PBEsol on r2SCAN geometries gives migration of the Si vacancy in NiSi [Pnma] (self-diffusion, cell setting with b < a < c) (remark: not checked against measurements; activation energies built on it missed their lab check) an Em along [010] of 1.57 eV and an upper-bound activation energy for migration in three dimensions of 1.64 eV.

r2SCAN+rVV10 predicts that polar orthorhombic (Pca21) HfO2 with Ba on 3.12% of the cation sites and Nb on 6.25% of the cation sites (stress-free, one quasi-random Hf29Nb2BaO64 cell) has a cell volume normalized per cation site of 33.49 Å³ and a mean polar shift of the anions from ideal fluorite positions of 0.291 angstrom.

RPBE//rev-vdW-DF2 gives AlHI₂(ads) → AlI₂(ads) + H(ads) on the Mo(110) surface (remark: no saddle, as the path falls straight to the products; a reactant or product has no intact minimum; further bonds break past the saddle) a top of the proposed energy profile, with the gas-phase reactant as the zero of energy of -2.67 eV.

HSE06 ΔSCF on r2SCAN geometries predicts that C on O's site next to interstitial F in α-quartz SiO2 [P3221] (charge -1, atom: F with 1 C at 1.46 Å, part of the defect) (remark: such values missed their lab check, which had only other elements) has a F 1s core-level shift with respect to F_O in the +1 charge state of -6.50 eV.

r2SCAN meta-GGA predicts that an O atom (bonded to 1 In, 1 Ga and 1 Zn; to 1 In and 2 Ga without the defect; 3.78 Å from the defect) at interstitial H (charge -1; as a hydroxyl; nearest metals Zn at 2.3 Å, Ga at 2.3 Å, In at 2.6 Å, In at 2.8 Å and In at 2.8 Å) in low-density non-crystalline InGaZnO₄ (mass density 4.75 g/cm³) (remark: such values missed their lab check; a learned potential made the glass; it may ionize in a larger cell; metals trap two of the electrons, and in HSE06 such forms are almost never as stable as charge +1; includes a lasting rearrangement of the glass) has a ¹⁷O quadrupolar coupling constant C_Q of 5.14 MHz and an EFG asymmetry parameter η of 0.48.

transition-state theory on optB88-vdW//r2SCAN+rVV10 predicts that the reaction Ge-H* + Hf(NMe2)4 → Ge-Hf(NMe2)3* + HNMe2 (Hf(NMe2)4 = tetrakis(dimethylamido)hafnium) on Si₀.₅Ge₀.₅(100)-(2×1) slab with one H adsorbed on each atom of the surface dimers (1.22 nm² slab cell, gas phase at 10 Pa) (remark: not checked against measurements; one random arrangement of the alloy) has an Ea,des of the gaseous product at 250 °C (Arrhenius) of 0.62 eV and a decadic logarithm of the rate constant for release of the gaseous product from the surface in s⁻¹ at 250 °C of 12.1.

r2SCAN meta-GGA gives an O atom (bonded to 1 In, 1 Ga and 2 Zn; 3.85 Å from the defect) at interstitial H (charge +1; as a hydroxyl; nearest metals Zn at 2.5 Å, Zn at 2.5 Å, Zn at 2.5 Å, Ga at 3.2 Å and Ga at 3.2 Å) in amorphous In-Ga-Zn oxide (In:Ga:Zn = 1:2:1) (remark: such values missed their lab check; a learned potential made the glass) a ¹⁷O quadrupolar coupling constant C_Q of 2.80 MHz and an EFG asymmetry parameter η of 0.78.

scalar-relativistic CCSD(T) predicts that the isolated neutral Ca–Se diatomic system (lowest electronic state obtained, classical binary collision, repulsive part of the potential only, energy in the centre-of-mass frame) (remark: not checked against measurements; less sure, as one determinant describes the pair poorly) has a transport cross-section σtr at E = 100 eV of 4.07 Å², a transport cross-section σtr at E = 300 eV of 2.39 Å² and a transport cross-section σtr at E = 1000 eV of 1.16 Å².